Calculated properties

r2SCAN run on Mn3ZnC (space group Pm-3m, No. 221), (110) surface plane, outermost layer 2 Mn, subsurface MnZnC and, on the other side, outermost layer MnZnC, subsurface 2 Mn finished: average surface energy of the two slab faces = 2.08 J m⁻², directionally averaged mean tensile surface stress f = 1.4 N/m
r2SCAN run on GaVO4 (space group I-4, No. 82), (112) surface plane, outermost layer O, subsurface 2 O and, on the other side, outermost layer O, subsurface GaV finished: average surface energy of the two slab faces = 0.70 J m⁻², offset of occupied surface levels above the VB edge = 0.57 eV, directionally averaged mean tensile surface stress f = -0.2 N/m
r2SCAN run on Y2NiIr4Si3 (space group P-4m2, No. 115), (001) surface plane, outermost layer Si, subsurface 2 Ir and, on the other side, outermost layer Y, subsurface Ir finished: average surface energy of the two slab faces = 1.88 J m⁻², directionally averaged mean tensile surface stress f = 1.3 N/m
r2SCAN+rVV10 run on 3R-WSe2, (0001) surface plane, outermost layer Se, subsurface W finished: average surface energy of the two slab faces = 0.19 J m⁻², cleavage energy = 24.0 meV/Å^2, directionally averaged mean tensile surface stress f = 0.1 N/m
r2SCAN run on Co2Sn3Te3 (space group R-3, No. 148), (11-20) surface plane, outermost layer half a plane of Te, subsurface Sn3Te2 and, on the other side, outermost layer half a plane of Te, subsurface 2 Sn finished: average surface energy of the two slab faces = 0.92 J m⁻², directionally averaged mean tensile surface stress f = 0.1 N/m
r2SCAN run on ZnMnScS4 (space group Imma, No. 74), (101) surface plane, outermost layer half a plane of S, subsurface Zn and, on the other side, outermost layer half a plane of S, subsurface Mn2Sc finished: average surface energy of the two slab faces = 0.81 J m⁻², directionally averaged mean tensile surface stress f = 0.9 N/m
r2SCAN run on Sc6Mg3O (space group R-3m, No. 166), (10-11) surface plane, outermost layer O, subsurface ScMg2 and, on the other side, outermost layer ScMg2, subsurface 2 Sc finished: average surface energy of the two slab faces = 0.97 J m⁻², directionally averaged mean tensile surface stress f = 0.0 N/m
r2SCAN+rVV10 run on ordered SnTe0.25Se0.75 (space group Pm, No. 6), (001) surface plane, outermost layer half a plane of Sn, subsurface Se and, on the other side, outermost layer half a plane of Sn, subsurface 2 Se finished: average surface energy of the two slab faces = 0.44 J m⁻², directionally averaged mean tensile surface stress f = 0.4 N/m
r2SCAN run on Sc2CuAl (space group P4/mmm, No. 123), (100) surface plane, outermost layer 2 Sc, subsurface CuAl and, on the other side, outermost layer CuAl, subsurface 2 Sc finished: average surface energy of the two slab faces = 1.72 J m⁻², directionally averaged mean tensile surface stress f = 1.0 N/m
r2SCAN run on Nb3In (space group Pm-3n), (100) surface, ending in Nb over Nb2In and, on the other side, ending in Nb2In over Nb finished: average surface energy of the two slab faces = 2.02 J m⁻², directionally averaged mean tensile surface stress f = 2.5 N/m
r2SCAN run on CoIrZn6 (space group Pmm2, No. 25), (001) surface plane, outermost layer 2 Zn, subsurface CoZn and, on the other side, outermost layer 2 Zn, subsurface Ir finished: average surface energy of the two slab faces = 1.09 J m⁻², directionally averaged mean tensile surface stress f = 1.7 N/m
r2SCAN run on LaCu2Si2 (space group I4/mmm, No. 139), (101) surface plane, outermost layer La, subsurface Cu and, on the other side, outermost layer Cu, subsurface Si finished: average surface energy of the two slab faces = 1.57 J m⁻², directionally averaged mean tensile surface stress f = 1.1 N/m
r2SCAN run on B20 FeGe (space group P213), (111) surface, ending in Fe over Ge and, on the other side, ending in Ge over 3 Fe finished: average surface energy of the two slab faces = 1.27 J m⁻², directionally averaged mean tensile surface stress f = 1.2 N/m
r2SCAN run on LaPdCu (space group P-6m2), (10-11) surface, ending in Pd over La and, on the other side, ending in Cu over La finished: average surface energy of the two slab faces = 0.95 J m⁻², directionally averaged mean tensile surface stress f = 0.5 N/m
r2SCAN run on D023 TiAl3, (001) surface plane, outermost layer Al, subsurface Ti and, on the other side, outermost layer 2 Al, subsurface Al finished: average surface energy of the two slab faces = 1.76 J m⁻², directionally averaged mean tensile surface stress f = 0.2 N/m
r2SCAN run on LaB6 (space group Pm-3m), (100) surface, ending in La over B and, on the other side, ending in B over 4 B finished: average surface energy of the two slab faces = 2.67 J m⁻², directionally averaged mean tensile surface stress f = -1.3 N/m
r2SCAN run on Y3ZrZn4 (space group P4/mmm, No. 123), (001) surface plane, outermost layer Y, subsurface Zn, Y, Zn and Zr and, on the other side, outermost layer Zn, subsurface Y, Zn and Zr finished: average surface energy of the two slab faces = 1.41 J m⁻², directionally averaged mean tensile surface stress f = 1.2 N/m
r2SCAN+U run on ErMn2O5 (space group Pbam, No. 55), (100) surface plane, outermost layer O, subsurface O and Er finished: average surface energy of the two slab faces = 1.22 J m⁻², directionally averaged mean tensile surface stress f = -1.4 N/m
r2SCAN+rVV10 run on Tb6CoTe2 (space group Pmc2_1, No. 26), (001) surface plane, outermost layer Tb, subsurface Tb and Tb and, on the other side, outermost layer Tb, subsurface Tb and Te finished: average surface energy of the two slab faces = 0.98 J m⁻², directionally averaged mean tensile surface stress f = 0.7 N/m
r2SCAN run on ordered AgAlSe1.5S0.5 (space group C2, No. 5), (110) surface plane, outermost layer S, subsurface Al and, on the other side, outermost layer Ag, subsurface Se finished: average surface energy of the two slab faces = 0.44 J m⁻², offset of occupied surface levels above the VB edge = 0.18 eV, directionally averaged mean tensile surface stress f = -0.1 N/m
r2SCAN run on Ca2Pd2Sb (space group C2/c), (001) surface, ending in Sb over Ca and, on the other side, ending in Ca over Pd finished: average surface energy of the two slab faces = 1.00 J m⁻², directionally averaged mean tensile surface stress f = 1.1 N/m
r2SCAN run on HoCuPb (space group P6_3mc, No. 186), (0001) surface plane, outermost layer Cu, subsurface Pb and, on the other side, outermost layer Ho, subsurface Pb finished: average surface energy of the two slab faces = 1.49 J m⁻², directionally averaged mean tensile surface stress f = 0.5 N/m
r2SCAN+rVV10 run on Cd2ZnTe3 (space group Cc, No. 9), (101) surface plane, outermost layer Te, subsurface Cd2ZnTe finished: average surface energy of the two slab faces = 0.39 J m⁻², directionally averaged mean tensile surface stress f = 0.3 N/m
r2SCAN run on MnGaSn (space group I4/mmm), (110) surface, ending in Mn over GaSn and, on the other side, ending in GaSn over Mn finished: average surface energy of the two slab faces = 1.03 J m⁻², directionally averaged mean tensile surface stress f = 0.3 N/m